Computed values

monoclinic HfO2, complex formed by the N interstitial and a Zr-for-Hf substitution, charge -1, at a 3-fold site of O, C1 symmetry, atom: the defect's N, with 1 O, 2 Hf and 1 Zr as neighbours; DFT (r2SCAN); on-site force constant along the stiffest axis (all other atoms fixed) 23.4 eV/Å²; second-largest eigenvalue of the single-atom Hessian (all other atoms frozen) 20.0 eV/Å²; lowest eigenvalue of the single-atom Hessian (all other atoms frozen) 11.3 eV/Å²
Ir(CH2CHCH2)2(ads) → Ir(CH2CHCH2)(ads) + CH2CHCH2(ads) on IrSi(011) with Si termination, axes b < a < c; harmonic transition-state theory on RPBE//rev-vdW-DF2 (remark: the barrier may be too low, as DFT didn't follow the whole path); lg(k_fwd/s⁻¹) at 200 °C 11.2; lg(k_fwd/s⁻¹) at 300 °C 11.8; lg(k_fwd/s⁻¹) at 400 °C 12.1; log10 of the site-normalized backward rate constant in s⁻¹ at unit coverages, 300 °C 3.7